Simulation summary

| Crystal | Symmetry | System | Theory | Adsorption energy E_ads of CO calculated using HSE06 with the D4 dispersion correction [eV] |
|---|---|---|---|---|
| Ag2HgGeTe2S2 | C2 | (100)-oriented surface | the study of adsorption in HSE06+D4 (starting from r2SCAN+rVV10's structures) | -0.24 |